Computed values

[r2SCAN+rVV10] tetragonal Mg5Pb5Ag8Li2S20 (No. 82): crystal density = 4.65 g/cc, energy above the lowest-energy combination of other phases = 126 meV/atom, cohesive energy of the solid = 3.49 eV per atom
[r2SCAN+rVV10] tetragonal MnCdTe2 (No. 115): crystal density = 5.38 g/cc, energy above the lowest-energy combination of other phases = 14 meV/atom, cohesive energy of the solid = 2.98 eV per atom
[r2SCAN+rVV10] rhombohedral SnPtI6 (No. 148): crystal density = 6.17 g/cc, energy above the lowest-energy combination of other phases = 86 meV/atom, cohesive energy of the solid = 2.53 eV per atom
[r2SCAN+rVV10] triclinic AlBe6Zn8LiS16 (No. 1): crystal density = 3.37 g/cc, energy above the lowest-energy combination of other phases = 33 meV/atom, cohesive energy of the solid = 3.96 eV per atom
[DFT (r2SCAN)] tetragonal Ni2MgGe2 (No. 139): crystal density = 6.31 g/cc, energy above the lowest-energy combination of other phases = 101 meV/atom, cohesive energy of the solid = 3.98 eV per atom, DOS at EF = 0.52 per eV per atom
[DFT (r2SCAN)] Co2GaN3 (Imm2): crystal density = 6.07 g/cc, energy above the lowest-energy combination of other phases = 245 meV/atom, cohesive energy of the solid = 4.42 eV per atom, DOS at EF = 0.22 per eV per atom
[hybrid DFT (HSE06)] orthorhombic Y3GeSi4 (No. 38): crystal density = 4.70 g/cc, energy above the lowest-energy combination of other phases = 16 meV/atom
[DFT (r2SCAN)] Bi4Ni6O19 (I23): crystal density = 8.00 g/cc, energy above the lowest-energy combination of other phases = 27 meV/atom, cohesive energy of the solid = 4.12 eV per atom, DOS at EF = 0.36 per eV per atom